{"formula": "reorganized amorphous SiO2 surface with OH termination after HCl adsorption to a coverage of 2.8 nm⁻²", "case": "simulation cell with a 1.45 nm² cross-section parallel to the surface", "xc": "r2SCAN+rVV10", "remark": "a rebuilt layer, which a real surface needn't reach; from a provisional projection; one patch of a glass that a learned potential made", "mean Cl-Si ICOHP for added chlorine bonded to 1 Si [eV]": -8.10, "average covalent bond order ICOBI between Cl and Si for newly added Cl bonded to 1 Si": 0.89}
{"formula": "(2×1)-reconstructed Si(100) carrying one H on every dimer atom and 3.4 adsorbed HCl/nm²", "case": "simulation cell with a 1.18 nm² cross-section parallel to the surface", "xc": "r2SCAN+rVV10", "remark": "a rebuilt layer, which a real surface needn't reach; from a provisional projection", "mean Cl-Si ICOHP for added chlorine bonded to 1 Si [eV]": -7.18, "average covalent bond order ICOBI between Cl and Si for newly added Cl bonded to 1 Si": 0.88}